Computed values

Ta2Ni3S8 (#55) by r2SCAN → electron effective mass m* 0.79 m_e